Computed values

At the r²SCAN level, N occupying the oxygen site in underdense a-InGaZnO4 (ρ = 5.53 g cm⁻³) (at an O site originally bonded to Ga at 1.88 Å, Zn at 1.99 Å, Ga at 2.02 Å, In at 2.31 Å) (remark: a learned potential made the glass; not checked against measurements, and a related check on crystals missed; a single hole may be bound too weakly; one site in one model) shows an effective correlation energy U of -0.58 eV.